[optB86b-vdW on r2SCAN geometries] titanium tantalum nitride TiTaN2 [I41/amd, No. 141], Pt_Ti defect, an ordered alloy (remark: not checked against measurements): heat of solution of platinum (references: bulk Pt and bulk Ti) = 6.23 eV
[RPBE on r2SCAN geometries] vanadium nitride VN [P-6m2, No. 187], Sn_N defect (remark: not checked against measurements): heat of solution of tin (references: bulk Sn, N2) = 11.59 eV
[DFT (r2SCAN)] Ir-Al compound IrAl [Pm-3m, No. 221], Ag_Ir defect (remark: not checked against measurements; the ideal crystal is unstable in this method): heat of solution of silver (references: bulk Ag and bulk Ir) = 2.42 eV
[DFT (r2SCAN)] nickel silicide Ni2Si [Pnma, No. 62], Pt_Si defect (remark: not checked against measurements): heat of solution of platinum (references: bulk Pt and bulk Si) = 1.91 eV
[PBEsol on r2SCAN geometries] titanium silicide Ti5Si3 [P63/mcm, No. 193], Cd_Ti defect, the lowest of the inequivalent sites, rich limits set by the pure elements or spontaneous vacancies, ignoring other compounds (remark: not checked against measurements): heat of solution of bulk cadmium at the Ti-rich limit = 1.85 eV, heat of solution of bulk cadmium at the Si-rich limit = 0.51 eV
[DFT (r2SCAN)] tungsten carbide W2C [P-31m, No. 162], La_W defect, rich limits set by the pure elements or spontaneous vacancies, ignoring other compounds (remark: not checked against measurements): heat of solution of bulk lanthanum at the W-rich limit = 3.19 eV, heat of solution of bulk lanthanum at the C-rich limit = 3.15 eV
[rev-vdW-DF2 on r2SCAN+rVV10 geometries] Si40O70 model of amorphous SiOₓ with x = 1.75, one He atom, at one cell's lowest site, centred 3.16 Å from the nearest atom of the undisturbed glass, closest contact He to O 3.15 Å (remark: not checked against measurements; the glass is a bond-switching model): E_sol (vs. free gas, < 0 if bound) = -0.06 eV
[r2SCAN+rVV10 on rescaled r2SCAN geometries] tantalum boride TaB2 [P6/mmm, No. 191], F bound to the Ta vacancy, F next to 1 B, host B displaced off the lattice sites, including the vacancy's formation, F taken from F2 gas, removed Ta referred to the pure element (remark: not checked against measurements; the real crystal is probably full of vacancies, unlike this ideal one): solution energy without ZPE correction = -0.30 eV, E_sol incl. r2SCAN ZPE = -0.24 eV
[PBEsol on r2SCAN geometries] titanium silicide TiSi2 [Cmcm, No. 63], Mn_Si defect, the lowest of the inequivalent sites (remark: not checked against measurements): heat of solution of manganese (references: bulk Mn and bulk Si) = 0.87 eV
[PBEsol on r2SCAN geometries] Ni-Al compound Ni2Al3 [P-3m1, No. 164], Y_Ni defect (remark: not checked against measurements): heat of solution of yttrium (references: bulk Y and bulk Ni) = 3.20 eV
[r2SCAN+rVV10] glassy SnO2, one triplet O2 molecule, at one cell's lowest site, centred 2.67 Å from the nearest atom of the undisturbed glass, closest contact O to O 2.63 Å (remark: not checked against measurements; a learned potential made the glass; the search can miss sites where the gas takes an electron or reacts): E_sol (vs. free gas, < 0 if bound) = -0.18 eV, E_sol(with ZPE) − E_sol(without ZPE) = 0.04 eV
[DFT (r2SCAN)] rhodium silicide RhSi [Pnma, No. 62], Sb_Rh defect (remark: not checked against measurements): heat of solution of antimony (references: bulk Sb and bulk Rh) = 4.25 eV
[DFT (r2SCAN)] molybdenum silicide Mo3Si [Pm-3n, No. 223], Zn_Si defect, rich limits set by the pure elements or spontaneous vacancies, ignoring other compounds (remark: not checked against measurements): heat of solution of bulk zinc at the Mo-rich limit = -0.21 eV, heat of solution of bulk zinc at the Si-rich limit = 1.11 eV
[PBE0-D3(BJ) on r2SCAN+rVV10 geometries] amorphous TiSi2O6, one Kr atom, at one cell's lowest site, centred 3.07 Å from the nearest atom of the undisturbed glass, closest contact Kr to O 3.17 Å (remark: not checked against measurements; a learned potential made the glass): E_sol (vs. free gas, < 0 if bound) = -0.28 eV
[RPBE on rescaled r2SCAN geometries] Zr [P63/mmc, No. 194], C at a vacancy trap site, C next to 6 Zr, including the vacancy's formation, C taken from CH4 with release of H2 (remark: not checked against measurements; a site further from the vacancy may bind it more): solution energy without ZPE correction = 1.78 eV, E_sol incl. r2SCAN ZPE = 1.22 eV
[PBEsol on r2SCAN geometries] tantalum nitride TaN [P-6m2, No. 187], La_Ta defect, rich limits set by the pure elements or spontaneous vacancies, ignoring other compounds (remark: not checked against measurements; a structure wasn't relaxed in its final electronic state; may not be converged with the cell's size): heat of solution of bulk lanthanum at the Ta-rich limit = 4.67 eV, heat of solution of bulk lanthanum at the N-rich limit = 2.00 eV